* ScHf2Co4Si4 (space group C2/m), Ti substituting for Hf, 1 in 6: r²SCAN+SOC (remark: doubtful: it includes the strain energy of another functional's geometry) substitution energy 0.19 eV
* HfGeO4 (space group I4_1/amd), (110) face, 11.8 Å thin film: HSE06 hybrid DFT surface energy 1.20 J m⁻²
* CoAu2Cu3Sn6 (space group P3m1), neutral Sn vacancy (site 3 of 6), 36-atom cell: GGA-PBEsol DOS near EF (about ±0.4 eV) 0.460 states/eV per atom
* YBr3, two-dimensional crystal: GGA-PBEsol VBM depth below vacuum 7.53 eV
* FePt4Pd4 (space group I4/mmm), (110) face, 17.4 Å thin film: HSE06 hybrid DFT WF 5.07 eV
* Mn2GaGe (space group I4mm), (110) surface, 7.7 Å film: SCAN+rVV10 (remark: doubtful: it includes the strain energy of another functional's geometry) surface energy 1.31 J m⁻²
* NbSe2H (space group R3m): HSE06+D3 shear modulus (VRH average) 32.40 GPa, Young's modulus (Voigt–Reuss–Hill average) 79.27 GPa, Poisson's ratio (Voigt–Reuss–Hill average) 0.223
* LaSeO (space group Cmce): GGA-PBEsol volume 20.3 Å³ per atom